DFT results

GGA-PBE run on SnGe₂TeS₂Se₃, ultrathin sheet, on the lattice of SnPt2TeS2Se3 finished: density of states within about 0.2 eV of the Fermi level = 0.221 states/eV per atom
HSEsol run on HfSiO4 in P-6m2, -2% biaxial strain in the (10-10) plane finished: calculated band gap = 6.3 eV [experimental value: unstrained HfSiO4 (amorphous): band gap = 6.0 eV]